Calculated properties

With DFT (PBE), we obtain for Al1 C1 Mo1 Ti1 [P3̄m1] (at a pressure of 6 GPa) a density of states N(E) averaged over approximately EF ± 0.2 eV of 0.304 states/eV per atom.